DFT results

When a Ga atom (bonded to 4 O at 1.81 to 1.89 Å) (the lower in coupling of 2 such) in a-InGaZnO (In:Ga:Zn = 1:1:2) (quenched structure 2, no defects) is calculated with r2SCAN with semicore states (remark: such values missed their lab check; a learned potential made the glass), the quadrupole coupling C_Q of ⁷¹Ga is -14.0 MHz.

When the MoSi2(110)/TiN(111)/MoSi2(110) trilayer (C11b MoSi2, 3 atomic layers of N-terminated rock-salt TiN) (bottom/middle/top, surface cell ratio 3:7:3, ε_max = 0.8%, in-plane rotation of close-packed rows between adjacent crystals 19° (lower interface), 19° (upper interface)) is calculated with r2SCAN (remark: an idealized interface), the interlayer spacing (between the TiN and the upper MoSi2) is 1.66 Å, the shortest N-Si distance (between the TiN and the upper MoSi2) is 1.82 Å, the shortest N-Mo distance (between the TiN and the upper MoSi2) is 2.13 Å, the shortest Ti-Si distance (between the TiN and the upper MoSi2) is 2.98 Å and the shortest Ti-Mo distance (between the TiN and the upper MoSi2) is 2.75 Å.

When polar orthorhombic (Pca21) HfO2 with Si on 3.12% of the cation sites and Ti on 3.12% of the cation sites (unstressed, disorder represented by a single Hf30SiTiO64 quasirandom cell) is calculated with r2SCAN (remark: not checked against measurements), the Hill bulk modulus is 182 GPa and the Hill shear modulus is 99 GPa.

When the reaction Ta(CH3CH(CH2)CH3)F4* + H* → TaF4* + CH3CH(CH3)CH3* on Al-terminated Al3Ta(110) is calculated with RPBE//rev-vdW-DF2 (remark: a lower minimum lies just before the saddle), the activation barrier from the separately adsorbed reactants is 0.13 eV.

We ran harmonic transition-state theory on r2SCAN+rVV10//rev-vdW-DF2 on the elementary step Ta(CH3O)3(NH3)* → Ta(CH3O)3(NH2)* + H* on the N-terminated (10-11) surface of ε-phase TaN (remark: the same calculation in rev-vdW-DF2 missed its lab check on barriers) and found that its log10 of the forward rate constant in s⁻¹ (200 °C) is 10.7, its log10 of the forward rate constant in s⁻¹ (300 °C) is 11.3, its log10 of the forward rate constant in s⁻¹ (400 °C) is 11.8 and its log10 of the backward rate constant in s⁻¹ (300 °C, per site at unit coverages) is -6.1.

We ran PBEsol on r2SCAN+rVV10 geometries on rutile TiO2 with 1 Zr for Ti in 8 formula units ((110) film at +2% biaxial strain, space group Cm, the ideal rutile cell's axes a ≤ b) (remark: not checked against measurements; for one orientation of the dopants; its symmetry isn't settled) and found that its mean Born effective charge of Ti along a is 5.68 e, its mean Born effective charge of Ti along b is 5.68 e, its mean Born effective charge of Ti along c is 7.12 e, its mean Born effective charge of Zr along a is 5.96 e, its mean Born effective charge of Zr along b is 5.96 e and its mean Born effective charge of Zr along c is 7.17 e.

We ran r2SCAN+rVV10 on the reaction O(surface) + F2(g) → 2 F(surface) + 1/2 O2(g) on rearranged F-containing amorphous Al2O3 after replacement of 2.7 O/nm² with 2 F each (1.11 nm² supercell) (remark: not checked against measurements; one patch of a glass that a learned potential made) and found that its mean reaction energy (from zero up to this coverage) is -4.85 eV.

When TaCl5 at the OH-terminated 4H-SiC(0001) surface, one OH per topmost Si (adsorbed as the whole molecule, 1.02 per square nanometre) is calculated with r2SCAN+rVV10 (remark: not checked against measurements; an idealized termination), the adsorption energy (negative if bound) is -0.47 eV.

We ran LAK on r2SCAN geometries on an O vacancy holding one H (charge 0; with one electron trapped on metals) in low-density a-InGaZnO4 (ρ = 5.53 g/cm³) (remark: not checked against measurements; a learned potential made the glass; such forms are almost never the stable ones; some sites may ionize in a larger cell) and found that its standard deviation of the whole ESR pattern from In, Ga and H hyperfine splittings (mean over 16 sites) is 462.0 mT, its standard deviation of the whole ESR pattern from In, Ga and H hyperfine splittings (lowest of 16 sites) is 57.4 mT, its standard deviation of the whole ESR pattern from In, Ga and H hyperfine splittings (highest of 16 sites) is 934.0 mT and its scatter (1σ) of the standard deviation of the whole ESR pattern from In, Ga and H hyperfine splittings (over 16 sites) is 202.2 mT.

We ran ωB97X-D3(BJ) on gaseous Mo(NtBu)Br2⁺ (doublet, cation of: dibromo(tert-butylimido)molybdenum) and found that its Mo-N distance is 1.652 Å, its Mo-Br distance (center to ligand) is 2.333 Å, its Br-Mo-Br angle is 118 degrees and its Br-Mo-N angle is 106 degrees.

We ran HSE06 on Co on Hf's site in monoclinic HfO2 in P21/c (charge 0, spin 5/2, about C1 symmetry, nucleus: O with 2 Hf at 2.01 to 2.02 Å and 1 Co at 2.06 Å, 2.06 Å from the atom with the most spin) (remark: a lower, rearranged state exists) and found that its net p spin on the atom (in its PAW sphere) is 0.111 electrons.

When (10-19)[1-210] symmetric tilt grain boundary in hcp Ru is calculated with RPBE (remark: not checked against measurements; the cut leaves faces that lie above the crystal's plain ones), the work of separation is 3.95 J/m².

When thermal ALD of RhSi on Si-terminated MnP-type RhSi(011) (axes b < a < c) from Rh(acac)(CO)2, then SiHCl3, then H2 (doses: 10 Pa for 2 s then 100 Pa for 10 s then 100 Pa for 10 s, with 5 s purges, acac: acetylacetonate) is calculated with a mean-field microkinetic model on optB88-vdW//rev-vdW-DF2 (worse than guessing on published processes) (remark: this model missed its lab check; growth from the precursor alone may be false; the precursor already loosens a ligand as it lands; the model has no sink for the precursor's carbon, so any that stays limits growth; some by-products' volatility is assumed; no growth of RhSi, with solid SiO2 favoured; that may be false, as this functional puts deposition too far uphill), the net Rh growth per cycle (200 °C) is 0.00 atoms/nm² and the net Si growth per cycle (200 °C) is 0.00 atoms/nm².

We ran rev-vdW-DF2 on cyclo[CH(O)CHCHCHCHCH]_ad + O_ad → cyclo[CCHCHCH(O)CHCH]_ad + OH_ad on the (110) surface of Mo (remark: this method missed its lab check) and found that its activation barrier from the separately adsorbed reactants is 1.72 eV.

We ran ωB97M-V//PBE0-D3(BJ) on gaseous MoHCl3(PMe3)2 and found that its energy of the broken-symmetry singlet relative to the triplet is 23.6 kJ/mol.

When the aqueous oxidation of the Ge-H bond of GeH(GeH3)2-H (a cluster model of germanium) by HO2⁻ (3 further explicit waters, etchant at 1 mol/L, one-step oxidation) is calculated with PBE0-D3(BJ)/SMD//B3LYP-D4 (remark: this method missed its lab check; B3LYP-D4 and ωB97M-V disagree, so the saddle may be misplaced; ωB97M-V's barriers for Ge and SiGe are far above those from measured etch rates), the Gibbs energy barrier at 25 °C (largest rise from the reactants or any minimum reached first) is 108.7 kJ/mol and the log10 of the Eyring rate per bond in s⁻¹ (25 °C, 1 mol/L of etchant) is -6.3.

When gaseous RhH⁻ (doublet, anion of: rhodium monohydride) is calculated with ωB97X-D3(BJ), the Hirshfeld charge on the Rh atom is -0.78 e, the Hirshfeld charge on the H atom is -0.22 e, the Hirshfeld spin population on the Rh atom is 1.00 and the Hirshfeld spin population on the H atom is 0.00.

We ran rev-vdW-DF2 on HCl adsorbed on bare Pd(111) (coverage 0.95 per nm², reacted: split into Cl (on Pd) and H (on Pd), 1 Cl-H bond opened) and found that its shortest bond from adsorbate Cl to surface Pd is 2.40 Å.

We ran r2SCAN-D4/SMD//B3LYP-D4 on the aqueous cleavage of the Si-Si bond of Si(OH)3-SiH3 (a cluster model of silicon) by water (helped by HF) (3 further explicit waters, etchant at 1 mol/L, associative path) (remark: this method missed its lab check; in ωB97M-V/SMD it lies below a neighboring minimum, so is no barrier from that side) and found that its Gibbs energy of the first transition state relative to the separated reactants (Si-O forms, 25 °C) is 71.0 kJ/mol.

When the reaction [C4H9N]H* + Ru(EtCp)2 → [C4H9N]Ru(EtCp)* + EtCpH (Ru(EtCp)2 = bis(ethylcyclopentadienyl)ruthenium) at a full inhibitor layer of butylamine (bound by BuNH2 → C4H10N* + ½ H2; 5.6 per nm²) on bare TiN(100) (1.78 nm² cell) is calculated with r2SCAN+rVV10 (remark: not checked against measurements; a structure isn't fully relaxed; from a constrained structure, not a true saddle), the transition-state energy (relative to the separated reactants) is 6.82 eV.

We ran binary-encounter-Bethe (BEB) theory on Hartree-Fock orbitals with an ωB97M-V threshold on gaseous GeCl3(SMe) (name: trichloro(methanethiolato)germane) (remark: not checked against measurements) and found that its electron-impact ionization rate coefficient (Maxwellian electrons, kT = 2 eV) is 3.2e-16 m³/s, its electron-impact ionization rate coefficient (Maxwellian electrons, kT = 3 eV) is 3e-15 m³/s, its electron-impact ionization rate coefficient (Maxwellian electrons, kT = 5 eV) is 2.2e-14 m³/s and its electron-impact ionization rate coefficient (Maxwellian electrons, kT = 10 eV) is 1.2e-13 m³/s.

When the C-O pair (C(N)–O(N)) in c-BN (in the q = 0 charge state) is calculated with r2SCAN, the Bader charge of N (mean over 4 atoms 3.4 Å from the defect's centre) is -2.20 e, the Bader charge of N (one atom 3.8 Å from the defect's centre) is -2.20 e and the Bader charge of N (one atom 3.9 Å from the defect's centre) is -2.20 e.

When a Mo atom (bonded to 14 Mo at 2.68 to 3.24 Å; 4.4 Å into the electrode from the electrode's outer plane) in a stack of amorphous Al2O3 between Mo(110) electrodes with 6.2 more O per nm² is calculated with r2SCAN (remark: one small model of the interface; the stack has a lower, rebuilt form), the Bader charge of Mo (ground state) is 0.02 e.

We ran r2SCAN with spin–orbit coupling on fluorite-type PtAl2 (relaxed using the r2SCAN functional) and found that its mean Fermi velocity is 10.4 ×10⁵ m/s.